Computed values

monoclinic Ge₅SiN₈ (Pm), Sb incorporated on the Ge sublattice (site 1 of 5), on 1 of 10 sublattice sites / SevenNet-l3i5 (machine-learned potential) / ΔE_sub: 2.44 eV
monoclinic HfTiSi₄ (P2/c) / DFT-PBEsol / ΔHf: -0.62 eV per atom
rhombohedral CdMgSSe (112̄0) surface (R3m), thickness t = 4.2 Å / HSE06@PBE / ionisation energy: 6.86 eV
TiN, thin film exposing the (110) face, ≈8-Å-thick layer / DFT-PBE / work function: 3.04 eV
triclinic KLi₄NbO₅ (P1̄) / DFT-HSE06 / calculated energy band gap: 5.65 eV
CuNiS2 (P3m1), Zn substituting for Ni (site 3 of 3), 1 in 9 / DFT-PBEsol / electronic DOS in a window of about ±0.4 eV centered on the Fermi energy: 0.486 states/eV per atom
Mg9ZnCd2O12 (C2/m) / LAK / calculated energy band gap: 3.30 eV
tetragonal ZrSiS (P4/nmm), neutral missing S atom, 24-atom supercell, referenced to the pure elements / PET-OMat-S (machine-learned potential) / defect formation enthalpy ΔHf: 3.41 eV
trigonal CdHgSeTe (112̄0) surface (P3m1), thickness t = 4.6 Å / DFT-PBE / EA: 3.81 eV
TaN (P-62m) / DFT-PBE / ΔHf: -1.18 eV per atom [measured: TaN (phase not stated): formation enthalpy -58.2 kcal/mol, or -1.26 eV/atom (298 K)]
hexagonal GaVC₂ (P6₃mc) / DFT-PBEsol / calculated energy band gap: 0.43 eV
monoclinic PtPdSe₂S₂ (Pc) / rev-vdW-DF2 / ΔHf: -0.30 eV per atom